First-principles data

crystal	symmetry	case	functional	remark	result
Ir3Pt2Al5	P4/mmm	-	HSE06 hybrid DFT	-	theoretical energy band gap 0.0 eV
Ba2AuSe2Br	R-3m	-	DFT (PBEsol)	-	wavenumber of the lowest-lying optical phonon at the Brillouin zone centre (negative if imaginary) 36.03 cm-1
La2Ir4GeSi3	P-4m2	(001) biaxial strain, ε = -2.4%	N12	-	average volume per atom 17 Å³/atom
Zn2In2GaGe	P1	-	HSE06 hybrid DFT	doubtful: this method may have relaxed the cell to another structure than the given one	average volume per atom 20 Å³/atom
MgSn2HgTe4	P2/m	-	LAK	doubtful: it includes the strain energy of another functional's geometry	ΔEf -0.2 eV atom⁻¹
InBPSb	P3m1	-	SevenNet-0 (machine-learned potential)	-	elastic stiffness constant C44 12.15 GPa; νH 0.348; Vickers hardness (empirical model) 3.081 GPa; isotropic aggregate VP 4.091 km s⁻¹; aggregate shear-wave velocity VS 1.973 km s⁻¹; Debye characteristic temperature from elastic data 235.5 K
Ti4Co2AgIn4	P2/m	(001) biaxial strain, ε = +1.2%	r2SCAN meta-GGA	-	average volume per atom 18 Å³/atom
TiVMo2O6	R3	-1% uniaxial strain parallel to [0001]	HSE06 hybrid DFT	doubtful	largest on-site spin moment 2.026 Bohr magnetons
CS2	Pnma	-	DFT-LDA	-	wavenumber of the lowest-lying optical phonon at the Brillouin zone centre (negative if imaginary) 20.49 cm-1
Co2PdCu2	C2/m	spins parallel	r2SCAN meta-GGA	-	largest on-site spin moment 1.943 Bohr magnetons
C4H4I2HgN2	C2/c	-	DD-r²SCANH+SOC	-	theoretical minimum direct energy gap 3.328 eV
BaZrPbO5	C2/c	(100) biaxial strain, ε = -0.5%	DFT (PBEsol)	-	electron effective mass 0.35 m₀
Nb4N3	Cmmm	-	r2SCAN meta-GGA	-	ΔEf -1.1 eV atom⁻¹
VNi7Ge2	I4/mmm	-	DFT (PBEsol)	-	average volume per atom 12 Å³/atom
CuAu-ordered In0.5Ga0.5P	-	-	r2SCAN meta-GGA	-	directionally averaged hole effective mass (harmonic mean) 0.201 m₀
In2AlAs2Sb	P-3m1	-	r²SCAN+D4	-	density of states within about 0.2 eV of the Fermi energy 0.401 states/eV per atom